Calculated properties

1. Li$_{2}$Pd$_{2}$H$_{3}$ [Cmmm]: r2SCAN meta-GGA volume per atom 8.7 Å^3/atom
2. Na$_{2}$CuTiO$_{4}$ [P$\bar{1}$]: r2SCANh volume per atom 10.5 Å^3/atom
3. Bi$_{6}$RuO$_{12}$ [P$\bar{1}$]: r2SCAN meta-GGA volume per atom 15.0 Å^3/atom
4. Mn$_{17}$Fe$_{12}$ [I$\bar{4}$3m]: r2SCAN meta-GGA volume per atom 13.1 Å^3/atom